First-principles data

Ca$_3$Cu$_4$Zn$_4$ (I$\bar{4}$3m, #217), (211) face
functional: DFT-r2SCAN
surface energy per unit area: 1.1 J/m^2

Zr$_5$Te$_4$ (I4/m, #87)
functional: DFT-r2SCAN
theoretical density: 7.01 g/cm^3
energy above the convex hull of competing phases: -21 meV atom⁻¹
cohesive energy of the solid: 5.13 eV per atom
density of states at the Fermi energy: 0.62 per eV per atom